Simulation summary

r²SCAN+U gives Na2FeH2F8 (C2/m) a field gradient Vzz (H) of 2.67 ×10²¹ V/m², a field gradient's asymmetry (H) of 0.01, a quadrupole coupling size (H) of 0.184 MHz and a highest NQR line (H) of 0.139 MHz.

r²SCAN+U+rVV10 predicts that Cs3Mn2InCl9 (cesium manganese indium chloride) (P-3m1, trigonal) has a nearest neighbours (Mn–Cl) of 2.52 Å, a nearest neighbours (In–Cl) of 2.71 Å and a nearest neighbours (Cs–Cl) of 3.65 Å.

r²SCAN+rVV10 predicts that MgRbAsI6 (P312, trigonal) has a nearest neighbours (As–I) of 2.88 Å, a nearest neighbours (Mg–I) of 2.90 Å and a nearest neighbours (Rb–I) of 3.57 Å.

DFT (r2SCAN) predicts that intermetallic Sr2Pt3ZnSn4 (P-4m2, tetragonal) has an interband ε2 (0.5 eV) of 53, an interband ε2 (0.75 eV) of 30, an interband ε2 (1 eV) of 23, an interband ε2 (1.25 eV) of 20, an interband ε2 (1.5 eV) of 18 and an interband ε2 (2 eV) of 15.

DFT (r2SCAN) gives Sc4IrPd3 (P4/mmm) a resistivity times mean free path along worst axis of 11.7 ×10⁻¹⁶ Ω m² and a spin polarisation of current of 4 %.

DFT (r2SCAN) predicts that AgNO3 (Pbca) has an elastic constant (C44) of 7.3 GPa, an elastic constant (C55) of 7.6 GPa and an elastic constant (C66) of 13.9 GPa.

DFT (r2SCAN) predicts that CoPt4 (I4/mmm) has a bulk modulus of 254 GPa.

hybrid DFT (HSE06) predicts that Na2BaAl4Si4O16 (Iba2) has a calculated least direct gap of 6.65 eV and a calculated band gap with spin-orbit coupling of 6.65 eV.

DFT (r2SCAN) gives KCoNp2S4 (potassium cobalt neptunium sulfide) (Cmcm, orthorhombic) a distance to the next valence band of its spin of 0.01 eV.

r²SCAN+rVV10 shifted to the HSE06 gap predicts that C12H15NO4 (P-1, triclinic) has a refractive index at long wavelengths of 1.79, an electronic permittivity of 3.21, a refractive index at 589 nm of 1.92, a birefringence at long wavelengths of 0.435, a birefringence at 589 nm of 0.688 and an onset of direct absorption at 1 per μm of 2.58 eV.

DFT (r2SCAN) gives Hf6RuSi2 (hafnium ruthenium silicide) (P-62m, hexagonal) a nearest neighbours (Hf–Ru) of 2.62 Å and a nearest neighbours (Hf–Si) of 2.84 Å.

DFT (r2SCAN) predicts that NiPtSi (Pnma) has a volume of 13.9 Å³/atom.